Calculated properties

TaWMoN3 (space group R3), neutral Ta-on-Mo antisite, 24-atom cell, from the pure elements | PET-OMat-S (machine-learned potential) | formation energy -1.5 eV
TaWMo<sub>2</sub>Se<sub>8</sub> (space group Pmm2, #25), neutral Se vacancy defect (VSe) (site 1 of 4), supercell size: 24 atoms, reference: pure elements | rVV10 (remark: doubtful: it includes the strain energy of another functional's geometry) | formation energy 2.6 eV
CuSnF6 (space group P-1), neutral F vacancy (site 3 of 3), 32-atom cell, from the pure elements | PBEsol | formation energy 3.1 eV
Mg<sub>3</sub>ZnS<sub>4</sub> (space group Cmmm, #65), neutral Mg vacancy defect (VMg) (site 2 of 2), supercell size: 32 atoms, reference: pure elements | PBEsol | formation energy 5.2 eV
MgInAlO4 (space group R3m), neutral O interstitial, 28-atom cell, from the pure elements | r2SCAN (remark: doubtful: it includes the strain energy of another functional's geometry) | formation energy 1.9 eV
Cs<sub>3</sub>BrI<sub>2</sub> (space group Cmmm, #65), neutral Cs vacancy defect (VCs) (next to 4 Br, 6 Cs and 4 I), supercell size: 24 atoms, reference: pure elements | AM05 (remark: doubtful: it includes the strain energy of another functional's geometry) | formation energy 3.6 eV
ThSc<sub>3</sub>As<sub>4</sub> (space group Pm-3m, #221), neutral As vacancy defect (VAs) (next to 4 Sc and 2 Th), supercell size: 32 atoms, reference: pure elements | MACE-MPA-0 (machine-learned potential) | formation energy 3.2 eV
Cd<sub>2</sub>Zn<sub>5</sub>O<sub>7</sub> (space group R3m, #160), neutral Zn vacancy defect (VZn) (site 3 of 5), supercell size: 42 atoms, reference: pure elements | r2SCAN (remark: doubtful: it includes the strain energy of another functional's geometry) | formation energy 5.9 eV
LaYAl<sub>2</sub>O<sub>6</sub> (space group R32, #155), neutral O vacancy defect (VO) (5-fold site), supercell size: 40 atoms, reference: pure elements | MACE-MPA-0 (machine-learned potential) | formation energy 6.5 eV
CaCu5-type lanthanum pentanickel, neutral La vacancy defect (VLa), in the lanthanum-rich limit, using a cell of 36 atoms | PW91 (remark: doubtful: it includes the strain energy of another functional's geometry) | formation energy 4.0 eV
PdHf<sub>2</sub> (space group Fm-3m, #225), neutral Pd vacancy defect (VPd), in the hafnium-rich limit, using a cell of 24 atoms | r2SCAN+D3(BJ) | formation energy 2.9 eV
cesium nickel chloride (CsNiCl<sub>3</sub>) (space group P6<sub>3</sub>/mmc, #194), neutral Cs vacancy defect (VCs), supercell size: 30 atoms, reference: pure elements | PBEsol | formation energy 4.2 eV
alumina (Al<sub>2</sub>O<sub>3</sub>) (space group R3m, #160), neutral Al vacancy defect (VAl) (5-fold site), in the oxygen-rich limit, using a cell of 35 atoms | r2SCAN+D3(BJ) (remark: doubtful: it includes the strain energy of another functional's geometry) | formation energy 4.0 eV
TaAsO<sub>5</sub> (space group Pnma, #62), neutral As-on-Ta antisite defect (AsTa), supercell size: 28 atoms, reference: pure elements | revTPSS (remark: doubtful: it includes the strain energy of another functional's geometry) | formation energy 7.8 eV
Nb<sub>3</sub>Al<sub>5</sub> (space group Pmmm, #47), neutral Al vacancy defect (VAl) (site 1 of 4), in the niobium-rich limit, using a cell of 32 atoms | RPBE (remark: doubtful: it includes the strain energy of another functional's geometry) | formation energy 1.7 eV
CoNiAl<sub>2</sub> (space group Pmma, #51), neutral Al-on-Ni antisite defect (AlNi), supercell size: 32 atoms, reference: pure elements | PBEsol | formation energy 1.6 eV
WMo<sub>3</sub>S<sub>3</sub>Se<sub>5</sub> (space group P3m1, #156), neutral native W interstitial (W<sub>i</sub>), supercell size: 36 atoms, reference: pure elements | r2SCAN+rVV10 (remark: doubtful: it includes the strain energy of another functional's geometry) | formation energy 4.7 eV
aluminum arsenide (AlAs) (space group I-4m2, #119), neutral Al vacancy defect (VAl), -1% biaxial (001) strain, 32-atom supercell, Al-rich conditions | PBEsol | formation energy 4.0 eV
GaAl<sub>4</sub>P<sub>4</sub>As (space group Cm, #8), neutral Al vacancy defect (VAl) (site 1 of 4), supercell size: 30 atoms, reference: pure elements | PBE | formation energy 5.0 eV
cotunnite-type calcium hydride (space group Pnma, #62), neutral H vacancy defect (VH) (4-fold site), in the calcium-rich limit, using a cell of 24 atoms | revPBE (remark: doubtful) | formation energy 0.7 eV
ferroelectric orthorhombic zirconia, neutral O vacancy defect (VO) (4-fold site), in the oxygen-rich limit, using a cell of 24 atoms | MACE-MPA-0 (machine-learned potential) | formation energy 6.0 eV
Mg5CdO6 (space group C2/m), neutral Cd-on-Mg antisite (site 2 of 3), 36-atom cell, from the pure elements | PBE | formation energy 3.9 eV
Pb<sub>6</sub>SSe<sub>3</sub>Te<sub>2</sub> (space group P3m1, #156), neutral interstitial Cu (Cu<sub>i</sub>), supercell size: 48 atoms, reference: pure elements | PBEsol (remark: doubtful) | formation energy 0.8 eV
ScInO<sub>3</sub> (space group R3c, #161), neutral interstitial Cu (Cu<sub>i</sub>), supercell size: 40 atoms, reference: pure elements | AM05 (remark: doubtful: it includes the strain energy of another functional's geometry) | formation energy 3.9 eV